{"compound": "La3AgAl3Ge2", "space_group": "P-62m", "system": "(10-10) surface, 12.6 Å film", "method": "DFT (LDA)", "electron work function [eV]": 2.6}
{"compound": "ZrBrCl", "system": "neutral Zr vacancy (V_Zr) in a sheet, 36-atom simulation cell", "method": "DFT-r2SCAN", "electron affinity [eV]": 4.2}
{"compound": "Mo2Se3Te", "space_group": "Pm, No. 6", "system": "ultrathin sheet, N = 3 layers", "method": "r2SCAN+D3(BJ)", "average nearest-neighbor distance [Å]": 2.564, "vertical height h between the lowest and highest atoms [Å]": 17.01, "average spacing between adjacent layers [Å]": 6.659}
{"compound": "Mo5WIr4Ni2 intermetallic", "space_group": "Cm, No. 8", "method": "DFT-PBEsol", "calculated band-gap energy [eV]": 0.0}
{"compound": "Cd2MgSeTe2", "space_group": "P3m1, No. 156", "method": "DFT-HSE06", "calculated largest spacing between adjacent energy levels near the Fermi level [eV]": 1.404, "calculated energy of the lowest unoccupied state relative to the highest occupied state [eV]": 1.404}
{"compound": "Pt3TeSSe4", "space_group": "P3m1, No. 156", "system": "Cl incorporated on the Se sublattice (Cl_Se) (site 4 of 4), 1 in every 16 substituted", "method": "PET-OMat-S (machine-learned potential)", "remark": "doubtful: it includes the strain energy of another functional's geometry", "substitution energy [eV]": 0.2}
{"compound": "AuSnSb (gold tin antimonide)", "space_group": "P213, No. 198", "method": "TM", "remark": "doubtful: it includes the strain energy of another functional's geometry", "formation enthalpy [eV per atom]": -0.1}
{"compound": "Rh2Pt intermetallic", "space_group": "I4/mmm, No. 139", "system": "(101) slab, 10.5 Å thick film", "method": "rev-vdW-DF2", "remark": "doubtful: it includes the strain energy of another functional's geometry", "surface energy [J m⁻²]": 2.6}
{"compound": "Pb2CaO2Cl2", "space_group": "C2/m, No. 12", "system": "ultrathin sheet, N = 2 layers", "method": "DFT-HSE06", "electron effective mass m* [m_0]": 0.43}
{"compound": "Sr2TiOsO6", "space_group": "Fm-3m", "system": "N substituting for O, 1 in 18", "method": "DFT-HSE06", "remark": "doubtful: the cell isn't fully relaxed", "substitution energy [eV]": 2.6}
{"compound": "VMo4 intermetallic", "space_group": "R-3m, No. 166", "system": "(0001) slab, 17.9 Å thick film", "method": "mBEEF", "density of states within about 0.2 eV of the Fermi energy [states/eV per atom]": 0.710}
{"compound": "TaRu5Al4 intermetallic", "space_group": "P4/mmm, No. 123", "method": "DFT-PBEsol", "density of states within about 0.4 eV of the Fermi energy [states/eV per atom]": 0.556}